DFT results

compound; space group; method; bulk elastic modulus [GPa]
In4GaAs5; I-4; DFT (PBEsol); 58